DFT results

gaseous RuCl2Br, name: bromodichlororuthenium
functional: ωB97M-V//ωB97X-D3(BJ)
remark: not checked against measurements; a ground state's spin is unsure
adiabatic ionization potential: 9.59 eV

gaseous FeH(CO)2, name: dicarbonylhydridoiron
functional: r2SCAN-D4//ωB97X-D3(BJ)
remark: not checked against measurements; a ground state's spin is unsure; a structure keeps a stray imaginary mode
adiabatic ionization potential: 7.54 eV

gaseous BCl2(py), name: dichloro(pyridine)boron
functional: ωB97M-V//ωB97X-D3(BJ)
remark: not checked against measurements
adiabatic ionization potential: 6.01 eV

gaseous AsF2Br, name: bromodifluoroarsine
functional: B2GP-PLYP-D3(BJ)//ωB97X-D3(BJ)
remark: not checked against measurements
adiabatic ionization potential: 11.02 eV
adiabatic electron affinity (AEA): 1.41 eV
vertical detachment energy of the anion: 3.53 eV

gaseous BHF2, name: difluoroborane
functional: CCSD(T)//ωB97X-D3(BJ)
remark: not checked against measurements; DFT may falsely share the charge between the ion's pieces
adiabatic ionization energy (the cation is much stretched): 13.02 eV

gaseous P(tBu)Cl2, name: (tert-butyl)dichlorophosphine
functional: r2SCAN-D4//ωB97X-D3(BJ)
remark: not checked against measurements
adiabatic ionization potential: 8.38 eV
adiabatic electron affinity (AEA): 0.97 eV
vertical detachment energy of the anion: 2.71 eV

gaseous Mo(CO)3, name: tricarbonylmolybdenum
functional: B2GP-PLYP-D3(BJ)//ωB97X-D3(BJ)
remark: this method's mean absolute error is over its lab check's limit
adiabatic ionization potential: 8.25 eV

gaseous SiH4, name: silane
functional: r2SCAN-D4//ωB97X-D3(BJ)
remark: not checked against measurements
ionization energy (adiabatic, cation rearranged): 10.77 eV

gaseous As(iPr)Cl, name: chloro(isopropyl)arsenic
functional: ωB97M-V//ωB97X-D3(BJ)
remark: not checked against measurements
adiabatic ionization potential: 7.88 eV

gaseous NH2Br, name: bromoamine
functional: PBE0-D3(BJ)//ωB97X-D3(BJ)
remark: not checked against measurements
adiabatic ionization potential: 9.23 eV
adiabatic EA with the anion optimized to a complex of weakly interacting fragments: 1.55 eV
VDE of the anion (dissociated into weakly bound fragments): 3.67 eV

gaseous Ga(NH2)3, name: triamidogallium
functional: r2SCAN-D4//ωB97X-D3(BJ)
remark: not checked against measurements
adiabatic ionization potential: 8.46 eV

gaseous PCl2(NEt2), name: dichloro(diethylamino)phosphine
functional: B2GP-PLYP-D3(BJ)//ωB97X-D3(BJ)
remark: not checked against measurements; the ion is at best metastable
adiabatic ionization potential: 8.33 eV